Simulation summary

formula  space group  functional  result
BiTeO4  C2  DFT (r2SCAN)  Bi phonon band center 100 cm-1; Te phonon band center 211 cm-1; O phonon band center 412 cm-1
Cr2 F8 Mn1 Zn1  C2/m  r2SCAN+U  cV(298 K) 0.687 J/(g K)
Al1 In1 Sr1 Te4  P4/nbm  r2SCAN+rVV10  average on-site force constant of Sr 46 N/m; average on-site force constant of In 117 N/m; average on-site force constant of Al 130 N/m; average on-site force constant of Te 92 N/m
SnO  Pmn21  r2SCAN+rVV10 and r2SCAN  elastic constant C44 17.9 GPa; elastic constant C55 28.7 GPa; elastic constant C66 6.9 GPa